DFT results

Task: estimate the r²SCAN result for orthorhombic Ru2CaO5 (Pbam).
Answer: crystal density 5.81 g/cm³, E_compound − E_competing phases 81 meV atom⁻¹ and cohesive energy per atom 5.27 eV atom⁻¹

Task: estimate the r2SCAN+rVV10 result for the (110) surface of CsRbCu4F12 (I-4m2).
Answer: γ_surf 0.63 J/m²

Task: estimate the r2SCAN+rVV10 result for orthorhombic FeNiCuS4 (Imma).
Answer: net magnetic moment μ 0.13 μB/atom

Q: What does r2SCAN+U give for monoclinic MnLaF6 (C2/c)?
A: The theoretical minimum direct band gap is 2.08 eV.

Task: estimate the r²SCAN result for LiCaP (P63mc).
Answer: V/N 19.0 Å³/atom

Q: What does r²SCAN give for hexagonal Pd4Co3B3 (P6_3mc)?
A: The theoretical VBM–CBM gap is 0.00 eV.

Task: estimate the r²SCAN result for cubic InV6Sb (Pm-3).
Answer: bulk modulus B_0 114 GPa

Q: What does ab initio molecular dynamics (r2SCAN, at a learned potential's melting point) give for rhombohedral Al9Pd3Sm (R32) (temperature: melting, phases: both)?
A: The volume of the solid at the calculated melting point from ab initio molecular dynamics is 18.50 Å³/atom.

Q: What does r²SCAN give for tetragonal Fe4KN4 (I4/m)?
A: The formation energy from the elements is -0.16 eV atom⁻¹.

Q: What does HSE06+D3 give for cubic Fe12Bi11NaK4O38 (F-43m)?
A: The formation energy from the elements is -1.42 eV atom⁻¹.

Q: What does r²SCAN give for FeIr3Al2 (P-3m1)?
A: The highest magnetic moment on any atom is 3.37 Bohr magnetons, the magnetization is 0.64 T, the absolute spin polarisation at the Fermi level is 34 % and the ferromagnetic stabilization energy relative to the lowest competing magnetic order is 35.5 meV per magnetic atom.

Q: What does PBEsol+DMFT at 600 K with a fixed double counting give for AlMo2C MAX phase?
A: The magnetic-ion contribution to the states at the poorer edge of the DMFT gap (0 if there is no gap or a wide band sets it) is 0.00 %.